reaction ScCpCl* → Sc(Cp)* + Cl* on Al/Sc-terminated Al3Sc(111) | rev-vdW-DF2 (remark: the saddle has no imaginary mode on a rigid slab) | Sc–Cl distance in the transition state, breaking bond 4.56 Å | net charge on the adsorbate at the saddle point (Bader partitioning) -0.05 e | ZPVE correction to the forward barrier height -0.02 eV